DFT results

1. YSe (space group #225), same cell size and shape as YPo: DFT-r2SCAN mean distance to the nearest neighbour 3.168 Å, mean distance from the Se site to its 6 nearest neighbours 3.168 Å
2. MgTlAlTe4 (space group I-4), on the lattice of MgInAlTe4: DFT-r2SCAN mean distance to the nearest neighbour 2.693 Å, mean distance from the Tl site to its 4 nearest neighbours 2.887 Å
3. Ag5In4 (space group Immm), on the lattice of Ag5Al4: DFT-PBEsol mean distance to the nearest neighbour 2.791 Å, mean distance from the In site to its 12 nearest neighbours 2.843 Å
4. CuCr2Te4 (space group Fd-3m), spins tetrahedral: DFT-PBEsol mean distance to the nearest neighbour 2.560 Å
5. ordered Cs1.5Na1.5Sb (space group #156), same cell size and shape as Cs3Na3Bi2: DFT-HSE06 mean distance to the nearest neighbour 3.485 Å, mean distance from the Sb site to its first shell of neighbours 3.580 Å
6. PbMgLa2O5 (space group Immm), on the lattice of BaMgLa2O5: DFT-r2SCAN mean distance to the nearest neighbour 2.290 Å, mean distance from the Pb site to its 10 nearest neighbours 3.013 Å
7. Zr2Hf3N4 (space group #12), under biaxial strain of +2.4% in the (001) plane, other dimensions fixed: DFT-r2SCAN mean distance to the nearest neighbour 2.242 Å, shortest distance from N to its first shell of neighbours 2.208 Å, longest distance from N to its first shell of neighbours 2.395 Å
8. SnSi7C3Ge5 (space group #160), shear strain of +1.5% between the [1-100] and [11-20] directions: DFT-r2SCAN mean distance to the nearest neighbour 2.132 Å, shortest distance from Si to its first shell of neighbours 1.889 Å, longest distance from Si to its first shell of neighbours 2.376 Å
9. CoB (space group #187), same cell size and shape as RuB: DFT-r2SCAN mean distance to the nearest neighbour 2.178 Å, mean distance from the Co site to its 6 nearest neighbours 2.178 Å
10. Sn2ZrSe6 (space group #163), same cell size and shape as ZrSn2S6: r2SCAN+D3(BJ) mean distance to the nearest neighbour 2.665 Å, mean distance from the Se site to its 3 nearest neighbours 2.668 Å
11. WLuF6 (space group #225), same cell size and shape as ScWF6: DFT-r2SCAN mean distance to the nearest neighbour 2.002 Å, mean distance from the Lu site to its 6 nearest neighbours 2.067 Å
12. T′-CuLa2O4 (space group #139), under biaxial strain of +1.6% in the (100) plane, other dimensions fixed: DFT-r2SCAN mean distance to the nearest neighbour 2.223 Å, shortest distance from O to its first shell of neighbours 1.996 Å, longest distance from O to its first shell of neighbours 2.394 Å
13. In5Al3Pd2Ce (space group #8), under biaxial strain of +3% in the (100) plane, other dimensions fixed: DFT-PBEsol mean distance to the nearest neighbour 2.720 Å, shortest distance from Al to its first shell of neighbours 2.487 Å, longest distance from Al to its first shell of neighbours 3.094 Å
14. Ti4TaSi5 (space group P4/mmm), on the lattice of Ti4TaAl5: DFT-r2SCAN mean distance to the nearest neighbour 2.813 Å, mean distance from the Si site to its 12 nearest neighbours 2.839 Å
15. CaAsS3 (space group #148), same cell size and shape as CaPS3: r2SCAN+D3(BJ) mean distance to the nearest neighbour 2.284 Å, mean distance from the As site to its 4 nearest neighbours 2.218 Å
16. Cd6MgS7 (space group #160), under biaxial strain of +1.5% in the (0001) plane, other dimensions fixed: DFT-HSE06 mean distance to the nearest neighbour 2.551 Å, shortest distance from Cd to its first shell of neighbours 2.568 Å, longest distance from Cd to its first shell of neighbours 2.576 Å